Simulation summary

Calculations on LaSc(BO3)2 (P21, no. 4) with DFT (r2SCAN) yield a calculated minimum direct energy gap of 4.86 eV.
With r2SCAN+U+rVV10, we obtain for LiNi2ScO4 (Cmmm, no. 65) a net magnetization of 0.00 Bohr magnetons per atom.
Calculations on Y5Sc2S8 (Immm, no. 71) with DFT (r2SCAN) yield a net magnetization of 0.00 Bohr magnetons per atom.
With r2SCAN+rVV10, we obtain for MgBr2 (magnesium dibromide) (P42/nmc, no. 137) a net magnetization of 0.00 Bohr magnetons per atom.
Calculations on the (001) surface of Zr3Ge2AsSeS2 (Pmmn) with DFT (r2SCAN) (remark: on (001), next to S and Zr) yield an activation barrier Ea for dissociative adsorption of H2(g) calculated with the r2SCAN functional of 1.55 eV, an adsorption energy ΔE_ads of H2 dissociated into neighboring fragments, calculated with r2SCAN of 1.36 eV and a r²SCAN transition state energy for dissociative chemisorption of H2 of 1.55 eV.
With r2SCAN+U, we obtain for ZnMn3TeO10 (P42nm, no. 102) a net magnetization of 0.00 Bohr magnetons per atom.
Calculations on BaAl4 (I4/mmm, no. 139) with DFT (PBEsol) yield an E_f of -0.25 eV/atom. In the lab, BaAl4 (I4/mmm) shows a formation enthalpy of -28 kcal/mol, or -0.243 eV/atom (298 K).
With r2SCAN+rVV10, we obtain for Li2NiTeO6 (P-31c, no. 163) a calculated energy band gap of 1.88 eV.
With DFT (r2SCAN), we obtain for a HgSi2O4(101) slab (Imma, no. 74) an E_surf of 1.31 J/m^2.
With DFT (r2SCAN), we obtain for AgPbAuO2 (C2/c, no. 15) an E_f of -0.61 eV/atom.
With r2SCANh, we obtain for CsBeSiH5 (C2/m, no. 12) a volume per atom of 18.1 Å^3/atom.
Calculations on ordered In0.8Al0.2As (I-4m2, no. 119) (start: r²SCAN) with G0W0 from r2SCAN yield a minimum direct gap from r²SCAN-based G₀W₀ of 0.72 eV and a lowest direct bandgap relative to the fundamental bandgap (one-shot GW from r2SCAN) of 0.00 eV.
With r2SCAN+rVV10, we obtain for an ordered CaTe0.5Se0.5(100) slab (Fd-3m, no. 227) an E_surf of 0.49 J/m^2.
With rev-vdW-DF2, we obtain for Ge3As2Te6 (Cm, no. 8) an E_f of -0.04 eV/atom.
With hybrid DFT (HSE06), we obtain for LaNdGa2O6 (P21/m, no. 11) (remark: 4f levels left out) a calculated energy band gap of 5.49 eV.
With DFT (r2SCAN), we obtain for a LaPd4B(0001) slab (P6/mmm, no. 191) an E_surf of 1.33 J/m^2.
With DFT (r2SCAN), we obtain for YMg3BeB27 (Cm) a D_calc of 2.94 g cm⁻³, an energy above the convex hull of competing phases of 39 meV per atom and an atomization energy per atom of 5.83 eV/atom.
With DFT (r2SCAN), we obtain for Ti2Ga5Ge (P4/nmm, no. 129) an E_f of -0.36 eV/atom.
Calculations on KBa11Mn23BP24 (Cm) with r2SCANh (remark: the magnetic order is undecided) yield a net magnetization of 0.08 Bohr magnetons per atom.
Calculations on Sn (elemental tin) (Cmmm, no. 65) with r2SCAN+rVV10 yield a D_calc of 7.12 g cm⁻³, an atomization energy per atom of 3.37 eV/atom and a DOS(EF) of 0.482 per eV per atom. Experimentally, Sn (I41/amd) has a cohesive energy of 301.2 kJ/mol (sublimation enthalpy at 298 K). Experimentally, Sn (white tin, I41/amd) has a density of 7.29 g/cm³ (288 K).
Calculations on LuIn3O6 (R32, no. 155) with r2SCAN for the defects, against the other code's G0W0 band edges yield a p-type pinning energy E_pin(p) − E_VBM(G₀W₀) of 1.40 eV and an E_CBM(G0W0) − EF at the n-type doping limit of -1.62 eV.
With RPBE, we obtain for the (0001) surface of CoRu3 (P63/mmc) (slab: large) a RPBE-calculated hydrogen adsorption energy ΔE_H* of -0.50 eV.
Calculations on Li2MgBr4 (Fmmm) with DD-r2SCANH with spin-orbit coupling yield a calculated energy band gap of 6.65 eV.
With r2SCAN+rVV10, we obtain for CsTaW3Te2S6 (P-6m2) a volume per atom of 25.7 Å^3/atom.